Relaxed structures from a DFT study of the gas-phase oxidative addition NbCp(CO)3 + Si2H6 → Nb(SiH3)2Cp(CO)3

They can include metastable forms and fragments. Learned potentials proposed many of the starting structures.

A free molecule (8 C, 11 H, 1 Nb, 3 O and 2 Si atoms, singlet), relaxed in ωB97X-D3(BJ):
25
pbc="F F F"
Nb -0.074 -0.257 0.221
C -0.771 0.638 2.315
H -0.141 0.591 3.202
C -0.779 1.684 1.339
H -0.161 2.58 1.349
C -1.778 1.372 0.37
H -2.057 1.986 -0.484
C -2.382 0.136 0.753
H -3.192 -0.37 0.228
C -1.762 -0.311 1.946
H -2.005 -1.225 2.487
C -0.912 -0.946 -1.578
O -1.394 -1.271 -2.562
C 1.847 0.302 0.869
O 2.857 0.682 1.242
C 0.226 -2.213 0.906
O 0.346 -3.265 1.335
Si 0.867 1.368 -1.614
H 0.268 1.233 -2.973
H 2.344 1.354 -1.821
H 0.549 2.764 -1.173
Si 1.739 -1.504 -1.338
H 3.138 -1.26 -0.897
H 1.666 -1.085 -2.766
H 1.56 -2.984 -1.355
